Simulation summary

We ran MS2 on CdMgS₂ (P4/mmm) and found that its mean atomic volume is 19.0 Å^3/atom.
We ran GGA-PBEsol on CaAuZn₂Si (I4mm) (uniaxially strained by -3.6% along [100]) and found that its electronic DOS in a window of about ±0.2 eV centered on the Fermi energy is 0.341 states/eV per atom, its E(ε) − E(0) is 7.179 meV atom⁻¹ and its stress along the uniaxial loading direction (positive for tension) is -3.066 GPa.
When NaBiSeTe (R3m) is calculated with HSEsol, the calculated E_gap is 1.68 eV.
We ran WC on AlGaAsSb (Cc) (remark: doubtful: it includes the strain energy of another functional's geometry) and found that its alloy formation enthalpy from the I4̄2d parent compounds Al₂AsSb and Ga₂AsSb is 3.333 meV atom⁻¹.